[r²SCAN] chalcopyrite BeSiN2(110) surface (space group I-42d, no. 122), top layer BeSiN2, then BeSiN2: ESS − EV (filled surface states) = 0.76 eV, bulk CBM minus lowest unoccupied surface-state energy = 0.24 eV, mean tensile surface stress (τ11 + τ22)/2 = -0.7 N/m
[r²SCAN] monoclinic BiScO4(001) surface (space group P2/c, no. 13), top layer half a plane of O, then half a plane of O and BiSc: ESS − EV (filled surface states) = 0.88 eV, mean tensile surface stress (τ11 + τ22)/2 = -1.5 N/m
[r²SCAN] Gd3RuO7 (space group Cmcm), (001) surface, ending in half a plane of O over half a plane of GdRu, half a plane of O and Gd2O3: ESS − EV (filled surface states) = 0.34 eV, mean tensile surface stress (τ11 + τ22)/2 = 0.5 N/m
[r²SCAN] monoclinic Ga2Si2O7(001) surface (space group P21/c, no. 14), top layer half a plane of O, then GaO: ESS − EV (filled surface states) = 1.32 eV, mean tensile surface stress (τ11 + τ22)/2 = 1.2 N/m